First-principles data

[DFT-r2SCAN] sinoite (disilicon dinitride oxide), Vac_Si, net spin 0 μB at charge 0 and 1 μB at charge -1, in a metastable form at charge -1 (remark: one charge is never the lowest (negative U); such barriers missed their lab check, and real ones can be far lower): classical activation energy for electron capture at charge 0, from the CC diagram = 0.97 eV, ΔE_b for e⁻ capture (Marcus), initial charge state 0 = 0.95 eV, ΔE_b for hole capture, q = -1 (classical, from potential energy curves along the configuration coordinate) = 0.77 eV, Marcus barrier for hole capture in charge state -1 = 0.54 eV
[rev-vdW-DF2] HCOO* → CO2* + H* on Rh(111) precovered with 6.0 CO/nm², 1.01 nm² cell (remark: the barrier may be too high, as the path starts above the reactants' lowest state): C–H distance in the transition state, breaking bond = 1.39 Å, ν_imag of the transition state (magnitude, slab frozen) = 262 cm-1, net charge on the adsorbate at the saddle point (Bader partitioning) = -0.29 e, ZPE correction to the forward barrier = -0.17 eV
[r2SCAN with a full core hole] a-InGaZnO4 obtained at a quenching rate of 270 K ps⁻¹, O atom (neighbours Ga at 1.93 Å (which has 4 O), Ga at 2.00 Å (6 O), In at 2.23 Å (5 O), In at 2.55 Å (5 O); 2.48 Å from the defect) at an O vacancy (charge 0; the missing O was bonded to 1 In, 1 Ga and 2 Zn; nearest metals Zn at 1.8 Å, Ga at 1.9 Å, In at 2.0 Å, Zn at 2.5 Å and Zn at 3.7 Å), 1 eV broadening, energy scale calibrated to ZnO's measured peak (remark: such values missed their lab check; a learned potential made the glass): oxygen K-edge photoabsorption onset (defined by σ reaching 0.25 Mb) = 531.11 eV, intensity-weighted mean energy of the O K-edge absorption (528–548 eV) = 538.53 eV, energy of the 1st of 3 peaks in the oxygen K-edge X-ray absorption spectrum = 533.7 eV, energy of the 2nd of 3 maxima in the oxygen K-edge X-ray absorption spectrum = 537.7 eV, photon energy at the 3rd of 3 O K-edge absorption maxima = 539.5 eV
[harmonic transition-state theory on r2SCAN+rVV10//rev-vdW-DF2] reaction Ru(PhEt)(chd)* → Ru(PhEt)* + chd* on Ru(0001) precovered with 10.1 H per nm², 1.59 nm² cell, PhEt: ethylbenzene, chd: 1,3-cyclohexadiene (remark: the same calculation in rev-vdW-DF2 missed its lab check on clean surfaces' barriers; the search may have missed a lower arrangement of the layer; only an estimate, as no saddle converged; may be too fast, as any rise to the separated fragments isn't counted): decadic logarithm of the forward rate coefficient in s⁻¹ at 200 °C = -26.3, decadic logarithm of the forward rate coefficient in s⁻¹ at 300 °C = -19.0, decadic logarithm of the forward rate coefficient in s⁻¹ at 400 °C = -13.9, log₁₀ of the reaction probability per gas-surface collision at 300 °C, without blocking by the layer = -19.4